Crystal	Symmetry	Case	Theory	Remark	Result
β-trisilicon tetranitride	No. 176	complex of substitutional C on the Si site and substitutional Hf on the Si site, total magnetization (μB): 1 for q = +1, 0 for q = 0, metastable minimum for q = 0	HSE06	such energies were too low in their lab check	vertical photoluminescence energy for electron capture at charge +1 3.73 eV; Franck-Condon photoionization energy for electron release from charge 0 5.63 eV; E$_{em}$^vert (h⁺ capture, initial q = 0) 0.13 eV; vertical hole photoionization energy of the defect in charge state +1 2.04 eV
C	Fd-3m	Ge on C's site next to Mg on C's site, net spin 1 μB at charge -1 and 0 μB at charge -2	DD-r2SCAN	it has rearranged away from the named sites; the pair isn't bound at some charges; such values missed their lab check	vertical photoluminescence energy for electron capture at charge -1 0.07 eV; Franck-Condon photoionization energy for electron release from charge -2 0.89 eV; E$_{em}$^vert (h⁺ capture, initial q = -2) 4.70 eV; vertical hole photoionization energy of the defect in charge state -1 5.51 eV